{"compound": "clean Ru(0001) surface", "system": "reaction HfCp(OMe)3 → C8H13HfO3* + H* (by C-H scission; HfCp(OMe)3 = (cyclopentadienyl)trimethoxohafnium) at a full inhibitor layer of aniline (bound by aniline → C6H6N* + ½ H2; 1.9 per nm²), less one molecule per cell,, 1.57 nm² supercell", "method": "r2SCAN+rVV10", "reacting C-H distance at the transition state [Å]": 1.32, "reacting H-Ru distance at the transition state [Å]": 1.69, "reacting C-Ru distance at the transition state [Å]": 2.14}
{"compound": "clean W(110) surface", "system": "reaction HfCp(NMe2)3 → C11H22HfN3* + H* (by C-H scission; HfCp(NMe2)3 = (cyclopentadienyl)tris(dimethylamido)hafnium) at a full inhibitor layer of benzaldehyde (bound by benzaldehyde → C7H5O* + ½ H2; 2.0 per nm²), 1.48 nm² supercell", "method": "r2SCAN+rVV10", "remark": "an unconfirmed saddle", "reacting C-H distance at the transition state [Å]": 1.78, "reacting H-W distance at the transition state [Å]": 1.93, "reacting C-W distance at the transition state [Å]": 3.30}